Computed values

Calculations on MoWCsO$_6$F (P1) with r2SCAN+rVV10 yield a shear modulus of 30 GPa and a Young's modulus of 74 GPa.